Calculated properties

Compound & Space group & Case & Theory & Remark & Surface energy σ [J/m^2] \\
\hline
(101)-oriented tetragonal Cs$_2$Ba$_4$CuZn$_4$Ge$_4$Si$_{25}$ surface & I-4 & - & DFT-r2SCAN & - & 0.82 \\
IrPt6Ge & Fm-3m & (331) surface & DFT-r2SCAN & - & 1.65 \\
Ce2BiO6 & I4/mmm & (105) surface & r2SCAN+rVV10 & - & 1.13 \\
(12-32)-oriented rhombohedral Zn$_3$IO$_6$ surface & R3 & - & DFT-r2SCAN & perhaps lowered by a distortion & 0.71 \\
Mo2Ni21B6 & Fm-3m & (110) surface & DFT-r2SCAN & - & 2.67 \\
(112)-oriented tetragonal Tl$_2$ZnSiS$_4$ surface & I-4 & - & r2SCAN+rVV10 & - & 0.42 \\
(21-31)-oriented langasite-type lanthanum gallogermanate surface & - & - & DFT-r2SCAN & - & 1.19 \\
GaAlP2 & I-42d & (103) surface & DFT-r2SCAN & - & 1.25 \\
(001)-oriented orthorhombic Ca$_2$CrO$_4$ surface & Pbam & - & DFT-r2SCAN & - & 0.70 \\
(321)-oriented cubic W$_7$Mo surface & Im-3m & - & DFT-r2SCAN & - & 3.73 \\
(100)-oriented cubic Dy$_3$SbO$_6$ surface & I2$_1$3 & - & DFT-r2SCAN & - & 2.01 \\
(001)-oriented tetragonal SrB$_2$C$_2$ surface & P4/mbm & - & DFT-r2SCAN & - & 1.24 \\
(10-14)-oriented rhombohedral In$_2$BiTe surface & R-3m & - & r2SCAN+rVV10 & - & 0.39 \\
LiTa3Os4 & R-3m & (10-11) surface & DFT-r2SCAN & - & 3.12 \\
(0001)-oriented rhombohedral Zr$_2$Cu$_2$As$_3$ surface & R-3m & - & DFT-r2SCAN & - & 0.49 \\
(100)-oriented pyrite-type iridium oxide surface & - & - & DFT-r2SCAN & - & 2.14 \\